Relaxed structures from a DFT study of interstitial Li at the C core of the Frank partial of vacancy type in SiC (P63mc)

They can include metastable forms and reference structures, such as a clean host or a free molecule. Learned potentials proposed many of the starting structures, and made any amorphous part.

The defect in the dipole's cell (C360LiSi360, charge -1), relaxed in r2SCAN:
721
Lattice="15.9459 -19.0004 0.0069 16.0182 19.0004 0.1043 0 0 12.3107" pbc="T T T"
Si 19.475 -8.432 0.046
C 14.198 -6.487 0.046
C 21.253 -8.997 0.05
Si 24.798 -8.033 0.066
C 19.482 -6.547 0.064
Si 15.987 -5.929 0.061
Si 21.238 -5.86 0.068
C 16.033 -4.059 0.091
C 21.253 -4 0.081
C 10.717 -3.713 0.066
Si 17.801 -3.435 0.091
Si 12.563 -3.341 0.093
C 17.873 -1.565 0.115
Si 16.141 -0.933 0.133
Si 21.354 -0.899 0.104
C 21.241 0.919 0.146
Si 19.53 1.544 0.136
C 8.989 2.887 0.116
C 14.29 3.411 0.147
C 19.489 3.419 0.116
Si 10.742 3.763 0.148
Si 21.259 3.967 0.105
Si 16.036 4.056 0.129
C 10.689 5.613 0.111
Si 7.115 5.751 0.065
C 21.279 5.841 0.091
C 16.01 5.931 0.108
Si 12.462 6.382 0.111
Si 17.775 6.566 0.098
C 7.128 7.654 0.064
C 12.468 8.257 0.093
C 17.768 8.461 0.083
Si 10.66 8.688 0.086
Si 15.993 9.077 0.085
C 10.663 10.566 0.069
C 12.714 -1.514 0.172
Si 11.035 -0.854 0.238
C 16.115 0.93 0.153
Si 14.391 1.552 0.184
C 11.053 0.928 0.283
Si 9.25 1.078 0.378
Li 8.585 -1.303 0.63
Si 6.309 0.248 1.231
Si 7.974 -5.228 1.448
C 8.004 -3.285 1.37
Si 4.433 -2.312 1.423
C 4.48 -0.362 1.351
Si 0.78 0.324 1.446
C 16.783 -16.753 1.484
C 18.618 -14.2 1.524
C 13.238 -14.034 1.516
Si 15.031 -13.488 1.523
Si 20.403 -13.516 1.548
C 15.046 -11.568 1.546
C 9.733 -11.097 1.525
Si 13.288 -10.823 1.541
C 7.946 -8.388 1.501
Si 11.517 -8.152 1.54
C 6.167 -5.669 1.472
C 2.618 -2.906 1.452
C 6.343 2.285 1.475
Si 2.657 2.879 1.476
C 20.403 -11.589 1.574
Si 18.608 -10.995 1.562
C 18.599 -9.097 1.579
C 13.269 -8.928 1.556
C 23.925 -8.746 1.603
Si 16.832 -8.456 1.575
Si 22.119 -8.301 1.594
C 16.846 -6.567 1.597
C 22.118 -6.437 1.605
C 11.523 -6.266 1.556
Si 18.614 -5.934 1.605
Si 13.345 -5.835 1.588
Si 23.866 -5.702 1.605
C 18.647 -4.065 1.625
C 13.402 -3.983 1.631
C 23.843 -3.888 1.608
Si 15.192 -3.418 1.636
Si 20.401 -3.398 1.624
Si 9.865 -3.057 1.634
Si 25.487 -2.952 1.606
C 29.109 -2.933 1.594
C 20.488 -1.545 1.642
Si 24.218 -1.067 1.598
C 30.898 -0.306 1.575
C 25.29 0.467 1.557
Si 27.185 0.527 1.58
C 27.375 2.524 1.601
Si 29.185 3.025 1.602
Si 8.034 3.317 1.634
C 22.098 3.35 1.644
Si 23.885 3.782 1.609
C 8.027 5.22 1.617
C 23.937 5.643 1.613
C 18.641 5.929 1.639
Si 25.756 5.996 1.62
Si 9.778 6.105 1.644
Si 15.129 6.538 1.645
Si 20.422 6.494 1.629
C 9.797 7.984 1.627
Si 7.982 8.38 1.606
C 15.123 8.424 1.628
C 20.418 8.385 1.617
Si 23.995 8.713 1.615
Si 13.33 8.946 1.628
Si 18.656 9.068 1.62
C 13.318 10.844 1.611
C 18.639 10.97 1.607
Si 11.508 11.307 1.607
Si 22.204 11.407 1.601
Si 16.855 11.63 1.606
C 11.494 13.219 1.6
C 16.837 13.553 1.592
Si 13.213 14.095 1.596
Si 18.629 14.166 1.582
Si 14.965 16.757 1.577
C 15.283 -1.554 1.675
Si 13.567 -0.914 1.714
Si 18.736 -0.932 1.654
C 13.565 0.927 1.737
C 18.675 0.928 1.675
Si 22.195 1.481 1.695
Si 16.954 1.561 1.687
C 11.678 3.327 1.699
C 16.891 3.439 1.669
Si 13.415 3.995 1.683
Si 18.647 4.049 1.655
C 13.371 5.844 1.653
C 10.023 -1.191 1.835
Si 11.837 1.517 1.804
C 8.788 -0.039 2.064
C 7.287 -0.548 2.597
Si 7.171 -2.509 2.897
Si 3.551 0.307 2.93
C 14.046 -16.691 3.031
Si 15.868 -16.098 3.03
Si 8.847 -7.855 3.039
C 8.834 -5.944 3.011
Si 5.309 -4.953 3.007
C 5.343 -3.002 2.962
C 1.716 -0.326 2.971
C 3.584 2.237 3.005
Si 5.396 2.912 3.029
C 15.916 -14.171 3.057
Si 17.71 -13.555 3.067
Si 12.383 -13.298 3.059
C 17.719 -11.636 3.095
C 12.388 -11.38 3.076
Si 15.943 -10.969 3.09
Si 21.264 -10.882 3.121
Si 10.638 -10.574 3.067
C 15.938 -9.073 3.108
C 21.253 -8.997 3.128
C 10.602 -8.675 3.073
Si 14.181 -8.367 3.101
Si 19.475 -8.432 3.123
Si 24.798 -8.033 3.144
C 14.198 -6.488 3.125
C 19.482 -6.547 3.141
C 24.8 -6.167 3.144
Si 15.987 -5.929 3.139
Si 21.238 -5.86 3.145
Si 10.669 -5.588 3.099
Si 26.518 -5.251 3.145
Si 22.993 -3.304 3.148
C 26.49 -3.329 3.143
Si 28.155 -2.322 3.133
C 23.151 -1.42 3.145
C 28.079 -0.27 3.121
Si 29.956 0.354 3.119
Si 24.453 1.262 3.083
C 24.711 3.101 3.14
Si 26.542 3.318 3.144
C 5.383 4.87 3.079
Si 7.115 5.752 3.144
C 7.128 7.655 3.142
C 10.663 10.566 3.147
C 21.304 10.845 3.141
C 15.973 10.981 3.148
Si 14.172 11.556 3.148
Si 19.537 11.58 3.14
C 14.145 13.495 3.136
C 19.528 13.505 3.121
Si 15.923 14.188 3.13
C 15.901 16.116 3.115
Si 17.717 16.749 3.097
C 16.033 -4.06 3.17
C 21.253 -4 3.159
C 10.722 -3.722 3.161
Si 17.801 -3.435 3.169
Si 12.566 -3.34 3.179
C 17.873 -1.565 3.193
Si 16.141 -0.933 3.214
Si 21.353 -0.899 3.182
C 16.115 0.93 3.232
C 21.241 0.919 3.224
Si 19.53 1.544 3.214
C 8.989 2.869 3.196
C 14.291 3.411 3.225
C 19.489 3.419 3.194
Si 10.737 3.755 3.228
Si 21.259 3.967 3.183
Si 16.036 4.056 3.207
C 26.608 5.252 3.157
C 10.688 5.609 3.19
C 21.279 5.841 3.169
C 16.01 5.931 3.186
Si 23.079 6.316 3.154
Si 12.461 6.38 3.189
Si 17.775 6.566 3.176
C 23.078 8.201 3.153
C 12.468 8.256 3.17
C 17.767 8.461 3.161
Si 10.66 8.688 3.164
Si 21.323 8.946 3.153
Si 15.993 9.077 3.163
C 12.706 -1.513 3.258
Si 11.012 -0.862 3.345
Si 14.39 1.552 3.265
C 11.051 0.924 3.371
Si 9.237 1.04 3.491
Si 6.343 0.243 4.309
C 4.49 -0.356 4.427
Si 7.969 -5.229 4.534
C 8 -3.315 4.469
C 2.626 -2.902 4.528
Si 4.449 -2.305 4.497
Si 0.78 0.324 4.524
C 16.783 -16.752 4.561
C 18.618 -14.2 4.602
C 13.238 -14.034 4.594
Si 15.031 -13.488 4.6
Si 20.403 -13.516 4.626
C 15.046 -11.568 4.624
C 9.733 -11.097 4.603
Si 18.608 -10.995 4.64
Si 13.288 -10.823 4.619
C 13.268 -8.928 4.634
C 7.946 -8.386 4.579
Si 11.516 -8.153 4.62
C 11.523 -6.268 4.637
C 6.165 -5.674 4.551
C 25.29 0.467 4.634
C 6.347 2.287 4.556
Si 2.657 2.879 4.554
C 20.403 -11.589 4.651
C 18.6 -9.097 4.656
C 23.925 -8.746 4.681
Si 16.832 -8.456 4.653
Si 22.119 -8.301 4.672
C 16.846 -6.568 4.675
C 22.118 -6.438 4.683
Si 18.614 -5.934 4.683
Si 13.345 -5.835 4.667
Si 23.866 -5.702 4.683
C 18.647 -4.065 4.704
C 13.402 -3.985 4.712
C 23.843 -3.888 4.686
Si 15.191 -3.418 4.715
Si 20.401 -3.398 4.702
Si 9.819 -3.013 4.692
Si 25.487 -2.952 4.684
C 29.11 -2.933 4.672
C 20.488 -1.545 4.72
Si 24.218 -1.067 4.676
Si 18.736 -0.932 4.733
C 30.898 -0.306 4.652
Si 27.185 0.527 4.658
C 27.375 2.524 4.678
Si 29.184 3.025 4.679
Si 8.035 3.314 4.709
C 16.892 3.439 4.747
C 22.098 3.35 4.722
Si 23.885 3.782 4.686
Si 18.647 4.049 4.733
C 8.028 5.22 4.694
C 23.937 5.643 4.69
C 13.371 5.843 4.731
C 18.641 5.929 4.716
Si 25.756 5.996 4.697
Si 9.777 6.103 4.721
Si 15.129 6.537 4.723
Si 20.422 6.495 4.707
C 9.797 7.983 4.705
Si 7.982 8.379 4.684
C 15.122 8.424 4.705
C 20.418 8.386 4.694
Si 23.995 8.714 4.692
Si 13.33 8.946 4.706
Si 18.657 9.07 4.696
C 13.318 10.844 4.689
C 18.641 10.973 4.682
Si 11.508 11.307 4.685
Si 22.202 11.408 4.679
Si 16.857 11.631 4.683
C 11.494 13.219 4.677
C 16.84 13.555 4.669
Si 13.213 14.095 4.674
Si 18.635 14.171 4.658
Si 14.965 16.757 4.655
C 15.282 -1.554 4.755
Si 13.564 -0.914 4.794
C 13.566 0.927 4.817
C 18.675 0.928 4.753
Si 22.195 1.481 4.773
Si 16.954 1.561 4.765
C 11.678 3.325 4.779
Si 13.413 3.994 4.762
C 9.954 -1.181 4.887
Si 11.835 1.514 4.885
C 8.766 -0.068 5.119
C 7.282 -0.558 5.679
C 5.344 -3.003 6.042
Si 7.175 -2.51 5.966
C 1.718 -0.325 6.047
Si 3.556 0.308 6.003
C 14.045 -16.69 6.109
Si 15.868 -16.098 6.107
C 15.916 -14.171 6.134
Si 17.71 -13.555 6.145
Si 12.383 -13.298 6.137
Si 10.638 -10.575 6.145
Si 8.848 -7.856 6.118
C 8.833 -5.95 6.091
Si 5.309 -4.952 6.084
C 3.584 2.238 6.082
Si 5.397 2.912 6.106
C 17.719 -11.636 6.172
C 12.388 -11.38 6.154
Si 15.943 -10.969 6.168
Si 21.265 -10.882 6.199
C 15.938 -9.073 6.186
C 21.253 -8.997 6.206
C 10.601 -8.677 6.151
Si 14.181 -8.367 6.179
Si 19.475 -8.432 6.201
Si 24.798 -8.033 6.222
C 14.198 -6.488 6.203
C 19.482 -6.547 6.219
C 24.8 -6.167 6.222
Si 15.986 -5.929 6.217
Si 21.239 -5.86 6.223
Si 10.663 -5.576 6.173
Si 26.518 -5.251 6.222
C 16.033 -4.06 6.248
C 21.254 -4 6.236
C 10.709 -3.709 6.222
Si 17.801 -3.435 6.247
Si 22.993 -3.305 6.225
C 26.49 -3.329 6.221
Si 28.155 -2.322 6.211
C 23.152 -1.42 6.223
C 28.078 -0.27 6.198
Si 29.955 0.354 6.196
Si 24.453 1.262 6.161
C 24.711 3.101 6.218
Si 26.542 3.318 6.222
C 5.383 4.871 6.157
C 26.608 5.252 6.235
Si 7.116 5.75 6.22
C 21.279 5.841 6.246
Si 23.079 6.316 6.232
C 7.128 7.654 6.22
C 23.078 8.2 6.23
C 12.468 8.255 6.248
C 17.768 8.462 6.238
Si 10.66 8.688 6.241
Si 21.323 8.946 6.23
Si 15.993 9.077 6.24
C 10.663 10.566 6.224
C 21.304 10.843 6.219
C 15.973 10.981 6.225
Si 14.173 11.556 6.225
Si 19.538 11.581 6.218
C 14.146 13.495 6.213
C 19.527 13.505 6.199
Si 15.924 14.188 6.206
C 15.902 16.116 6.192
Si 17.72 16.751 6.172
Si 12.553 -3.338 6.253
C 17.872 -1.565 6.272
C 12.691 -1.511 6.331
Si 16.14 -0.933 6.292
Si 21.354 -0.899 6.259
C 16.115 0.931 6.31
C 21.242 0.919 6.301
Si 19.53 1.544 6.291
Si 14.39 1.552 6.343
C 8.986 2.864 6.271
C 14.291 3.411 6.303
C 19.489 3.419 6.271
Si 10.733 3.751 6.305
Si 21.259 3.967 6.261
Si 16.035 4.056 6.285
C 10.688 5.606 6.268
C 16.01 5.931 6.263
Si 12.459 6.379 6.266
Si 17.775 6.566 6.253
Si 10.985 -0.871 6.397
C 11.039 0.917 6.445
Si 9.221 1.026 6.549
Si 6.343 0.235 7.374
C 7.995 -3.319 7.545
C 4.487 -0.357 7.504
C 16.783 -16.752 7.638
C 6.163 -5.677 7.63
Si 7.968 -5.231 7.609
C 2.623 -2.903 7.606
Si 4.446 -2.306 7.569
Si 0.779 0.324 7.599
C 6.345 2.286 7.633
Si 2.657 2.88 7.63
C 18.618 -14.2 7.679
C 13.238 -14.034 7.672
Si 15.031 -13.488 7.678
Si 20.403 -13.515 7.703
C 15.045 -11.568 7.702
C 20.402 -11.588 7.729
C 9.733 -11.098 7.681
Si 18.608 -10.995 7.717
Si 13.287 -10.823 7.697
C 18.6 -9.097 7.734
C 13.268 -8.928 7.711
Si 16.832 -8.456 7.73
C 7.945 -8.39 7.656
Si 22.119 -8.301 7.75
Si 11.516 -8.151 7.696
C 11.521 -6.265 7.711
Si 13.343 -5.834 7.743
C 29.109 -2.933 7.749
C 30.898 -0.306 7.729
C 25.29 0.467 7.712
Si 27.185 0.527 7.736
C 16.839 13.554 7.746
Si 18.633 14.17 7.735
Si 14.964 16.757 7.731
C 23.925 -8.746 7.758
C 16.846 -6.568 7.753
C 22.118 -6.438 7.76
Si 18.614 -5.934 7.76
Si 23.866 -5.702 7.761
C 18.648 -4.065 7.781
C 13.397 -3.983 7.787
C 23.843 -3.888 7.764
Si 15.187 -3.417 7.791
Si 20.402 -3.398 7.779
Si 9.814 -3.015 7.761
Si 25.487 -2.952 7.761
C 15.275 -1.554 7.831
C 20.488 -1.545 7.797
Si 24.219 -1.067 7.753
Si 18.737 -0.932 7.809
C 18.676 0.928 7.83
Si 16.955 1.562 7.842
C 27.375 2.524 7.756
Si 29.185 3.025 7.757
Si 8.033 3.312 7.782
C 16.892 3.44 7.824
C 22.098 3.35 7.8
Si 23.885 3.782 7.764
Si 13.411 3.992 7.839
Si 18.648 4.049 7.81
C 8.028 5.219 7.771
C 23.937 5.643 7.768
C 13.37 5.842 7.808
C 18.641 5.929 7.793
Si 25.756 5.995 7.775
Si 9.777 6.103 7.797
Si 15.128 6.537 7.8
Si 20.422 6.494 7.784
C 9.797 7.983 7.782
Si 7.982 8.38 7.761
C 15.122 8.423 7.782
C 20.418 8.385 7.771
Si 23.994 8.712 7.769
Si 13.33 8.946 7.783
Si 18.657 9.07 7.773
C 13.318 10.843 7.766
C 18.641 10.973 7.759
Si 11.508 11.307 7.762
Si 22.202 11.406 7.756
Si 16.856 11.631 7.76
C 11.494 13.219 7.755
Si 13.212 14.095 7.751
Si 13.554 -0.915 7.866
C 13.561 0.926 7.894
Si 22.195 1.481 7.851
C 11.676 3.319 7.856
C 9.944 -1.182 7.968
Si 11.827 1.506 7.956
C 8.757 -0.07 8.199
C 7.273 -0.56 8.757
Si 7.166 -2.513 9.026
C 5.336 -3.006 9.118
C 1.713 -0.326 9.123
Si 3.548 0.307 9.075
C 14.045 -16.691 9.187
Si 15.868 -16.098 9.185
C 15.916 -14.171 9.212
Si 17.71 -13.555 9.222
Si 12.383 -13.298 9.214
C 12.388 -11.38 9.232
Si 15.943 -10.969 9.245
Si 10.638 -10.575 9.222
C 10.602 -8.678 9.228
Si 8.848 -7.861 9.193
C 8.834 -5.958 9.165
Si 10.662 -5.579 9.248
Si 5.305 -4.957 9.159
Si 24.453 1.262 9.238
C 3.583 2.237 9.159
Si 5.395 2.914 9.179
C 5.382 4.872 9.234
Si 17.712 16.749 9.245
C 17.719 -11.636 9.25
Si 21.264 -10.882 9.276
C 15.938 -9.073 9.263
C 21.253 -8.997 9.283
Si 14.181 -8.367 9.256
Si 19.475 -8.432 9.279
Si 24.798 -8.033 9.299
C 14.198 -6.488 9.279
C 19.482 -6.547 9.297
C 24.8 -6.167 9.299
Si 15.987 -5.929 9.294
Si 21.239 -5.86 9.301
Si 26.518 -5.251 9.3
C 16.033 -4.06 9.323
C 21.254 -4 9.314
C 10.704 -3.709 9.3
Si 17.801 -3.435 9.323
Si 12.552 -3.339 9.329
Si 22.993 -3.305 9.303
C 26.49 -3.329 9.299
Si 28.155 -2.322 9.288
C 17.873 -1.565 9.347
C 23.151 -1.42 9.301
Si 21.354 -0.899 9.337
C 28.079 -0.27 9.276
Si 29.955 0.354 9.273
C 8.985 2.867 9.349
C 24.711 3.101 9.296
Si 26.542 3.318 9.299
C 19.489 3.419 9.349
Si 21.259 3.967 9.338
C 26.608 5.252 9.313
C 10.687 5.608 9.344
Si 7.115 5.752 9.296
C 21.279 5.841 9.324
C 16.01 5.931 9.341
Si 23.079 6.315 9.31
Si 12.46 6.38 9.343
Si 17.775 6.566 9.331
C 7.127 7.655 9.297
C 23.078 8.199 9.308
C 12.468 8.256 9.326
C 17.768 8.461 9.315
Si 10.66 8.688 9.318
Si 21.322 8.943 9.308
Si 15.993 9.077 9.317
C 10.663 10.566 9.302
C 21.302 10.84 9.296
C 15.972 10.98 9.302
Si 14.172 11.556 9.302
Si 19.536 11.578 9.295
C 14.144 13.494 9.291
C 19.524 13.502 9.277
Si 15.922 14.187 9.283
C 15.898 16.115 9.268
C 12.687 -1.513 9.41
Si 16.14 -0.933 9.365
C 16.116 0.931 9.386
C 21.242 0.919 9.379
Si 19.53 1.544 9.369
Si 14.391 1.553 9.416
C 14.291 3.411 9.38
Si 10.734 3.754 9.38
Si 16.036 4.056 9.362
Si 10.979 -0.878 9.472
C 11.036 0.91 9.527
Si 9.223 1.034 9.613
Si 6.32 0.244 10.433
C 7.987 -3.34 10.605
Si 4.42 -2.311 10.632
C 4.476 -0.361 10.578
C 16.783 -16.753 10.716
C 13.238 -14.034 10.749
C 7.945 -8.39 10.735
C 6.159 -5.684 10.706
Si 7.967 -5.251 10.679
C 2.61 -2.907 10.679
Si 0.779 0.323 10.677
C 6.342 2.287 10.709
Si 2.656 2.879 10.708
C 18.618 -14.2 10.757
Si 15.031 -13.488 10.756
Si 20.403 -13.516 10.781
C 15.046 -11.568 10.779
C 20.403 -11.588 10.807
C 9.733 -11.098 10.758
Si 18.608 -10.995 10.795
Si 13.288 -10.823 10.774
C 18.599 -9.097 10.812
C 13.268 -8.928 10.789
C 23.925 -8.746 10.836
Si 16.832 -8.456 10.808
Si 22.119 -8.301 10.827
Si 11.516 -8.152 10.772
C 16.846 -6.567 10.83
C 22.118 -6.438 10.838
C 11.523 -6.266 10.786
Si 18.614 -5.934 10.837
Si 13.345 -5.835 10.819
Si 23.866 -5.702 10.838
C 23.843 -3.888 10.841
Si 9.811 -3.027 10.84
Si 25.488 -2.952 10.839
C 29.109 -2.933 10.827
Si 24.218 -1.067 10.831
C 30.898 -0.306 10.807
C 25.29 0.467 10.79
Si 27.185 0.527 10.813
C 27.375 2.524 10.834
Si 29.185 3.025 10.835
Si 23.885 3.782 10.842
C 8.026 5.221 10.848
C 23.937 5.643 10.846
Si 7.982 8.38 10.838
C 20.418 8.385 10.85
Si 23.995 8.712 10.848
C 13.318 10.844 10.844
C 18.639 10.969 10.836
Si 11.508 11.307 10.84
Si 22.199 11.4 10.832
Si 16.854 11.629 10.838
C 11.493 13.219 10.832
C 16.835 13.552 10.823
Si 13.212 14.094 10.829
Si 18.627 14.165 10.811
Si 14.964 16.757 10.809
C 18.647 -4.065 10.858
C 13.401 -3.984 10.861
Si 15.191 -3.418 10.867
Si 20.402 -3.398 10.856
C 15.282 -1.554 10.905
C 20.488 -1.545 10.875
Si 13.565 -0.913 10.935
Si 18.736 -0.932 10.887
C 18.675 0.928 10.908
Si 22.195 1.481 10.928
Si 16.954 1.561 10.919
Si 8.031 3.318 10.857
C 11.678 3.326 10.93
C 16.892 3.439 10.902
C 22.098 3.35 10.878
Si 13.414 3.995 10.915
Si 18.647 4.049 10.888
C 13.371 5.844 10.886
C 18.641 5.929 10.871
Si 25.756 5.996 10.853
Si 9.777 6.105 10.875
Si 15.129 6.538 10.877
Si 20.422 6.494 10.862
C 9.797 7.984 10.86
C 15.122 8.424 10.86
Si 13.33 8.946 10.86
Si 18.656 9.068 10.851
C 13.566 0.928 10.967
Si 11.837 1.516 11.024
C 9.938 -1.186 11.072
C 8.747 -0.05 11.275
C 7.219 -0.567 11.813
Si 7.062 -2.61 12.042
C 8.836 -5.95 12.243
Si 5.288 -4.984 12.236
C 5.281 -3.036 12.187
C 1.715 -0.327 12.203
Si 3.549 0.306 12.155
C 3.583 2.236 12.238
C 14.046 -16.691 12.264
Si 15.868 -16.099 12.262
C 15.916 -14.172 12.29
Si 17.71 -13.555 12.3
Si 12.383 -13.298 12.292
C 17.719 -11.636 12.328
C 12.388 -11.38 12.309
Si 15.943 -10.969 12.323
Si 10.638 -10.575 12.3
C 15.938 -9.073 12.341
C 10.602 -8.676 12.306
Si 14.181 -8.367 12.334
Si 8.848 -7.859 12.273
Si 10.668 -5.584 12.324
Si 24.453 1.262 12.316
Si 5.394 2.913 12.257
C 5.382 4.871 12.312
C 15.899 16.115 12.348
Si 17.714 16.749 12.327
Si 21.264 -10.882 12.354
C 24.8 -6.167 12.377
Si 26.518 -5.251 12.378
Si 22.993 -3.304 12.381
C 26.491 -3.329 12.377
Si 28.155 -2.322 12.366
C 23.151 -1.42 12.378
C 28.079 -0.27 12.354
Si 29.956 0.353 12.352
C 24.711 3.101 12.374
Si 26.542 3.318 12.377
C 26.608 5.252 12.39
Si 23.079 6.316 12.388
C 23.077 8.2 12.386
Si 21.322 8.944 12.387
C 21.302 10.843 12.376
C 15.972 10.98 12.381
Si 14.172 11.556 12.38
Si 19.53 11.571 12.374
C 14.145 13.494 12.369
C 19.512 13.491 12.355
Si 15.922 14.187 12.362
